DFT results

HSE06 gives F6GeHg3 (space group P2/m) a theoretical least direct gap of 1.79 eV.

HSE06 gives Nb2Pt3Se8 (niobium platinum selenide) (space group Pbam) a theoretical least direct gap of 1.10 eV, a theoretical band gap with spin-orbit coupling of 1.00 eV, a density of 7.67 g/cm³ and an energy above competing phases of -64 meV/atom.

HSE06 predicts that As2F12Rb2Si (space group R-3) has a theoretical least direct gap of 7.75 eV.

HSE06 predicts that HoCuSnCl6 (holmium copper tin chloride) (space group R-3) (remark: 4f levels left out) has a theoretical least direct gap of 4.33 eV.

HSE06 gives CaThTa2O8 (space group C2) a theoretical least direct gap of 5.97 eV.

HSE06 gives Rb2PdTe2 (rubidium palladium telluride) (space group Immm) a theoretical least direct gap of 2.05 eV.

HSE06 gives Bi2ClO4Y (space group P4/mmm) a theoretical least direct gap of 2.74 eV.

r2SCAN predicts that K2PtAs2 (potassium platinum arsenide) (space group Cmcm) has a theoretical least direct gap of 0.45 eV.

HSE06 predicts that KTaF6 (space group P42/mcm) has a theoretical least direct gap of 8.65 eV.

HSE06 gives Y6PtBr10 (yttrium platinum bromide) (space group P-1) a theoretical least direct gap of 1.24 eV.

HSE06 predicts that HNa2SbSr (space group I4/mcm) has a theoretical least direct gap of 1.10 eV and a theoretical band gap with spin-orbit coupling of 0.62 eV.

HSE06 predicts that ClF6H2K (space group P-1) has a theoretical least direct gap of 5.69 eV and a density of 2.05 g/cm³.

HSE06 gives TlLaSe2 (thallium lanthanum selenide) (space group R-3m) a theoretical least direct gap of 2.68 eV and a theoretical band gap with spin-orbit coupling of 2.05 eV.

HSE06 gives Li2CoRhS4 (lithium cobalt rhodium sulfide) (space group P-3m1) a theoretical least direct gap of 2.13 eV.

r2SCAN+rVV10 gives Ca3SnGe2Te6 (space group Pm) a theoretical least direct gap of 0.98 eV.

HSE06 gives AuBr2I2Sb (space group C2) a theoretical least direct gap of 2.53 eV.